With LAK on r²SCAN geometries, we obtain for an In atom (bonded to 5 O; to 6 O without the defect; 1.81 Å from the defect) at an O vacancy (charge +2; the missing O was bonded to 4 In; nearest metals In at 1.8 Å, In at 2.4 Å, In at 2.9 Å, In at 3.0 Å and Zn at 3.2 Å) in amorphous In-Zn mixed oxide with a molar In-to-Zn ratio of 5:1 (remark: such values missed their lab check, which had only other elements; a learned potential made the glass) an indium-115 quadrupolar coupling C_Q of -196 MHz.
Calculations on an In atom (bonded to 5 O at 2.05 to 2.26 Å) in amorphous In-Ga oxide (In:Ga = 3:1) (defect-free, quenched sample 8) with r2SCAN meta-GGA (remark: such values missed their lab check, which had only other elements; a learned potential made the glass) yield an indium-115 quadrupolar coupling C_Q of -115 MHz and a quadrupolar asymmetry parameter η_Q of 0.18.
With HSE06 on r²SCAN geometries, we obtain for an In atom (bonded to 6 O at 2.04 to 2.32 Å) in amorphous indium gallium zinc oxide with an atomic ratio of In:Ga:Zn = 3:1:1 (pristine, quenched model 6) (remark: such values missed their lab check, which had only other elements; a learned potential made the glass) an indium-115 quadrupolar coupling C_Q of 292 MHz.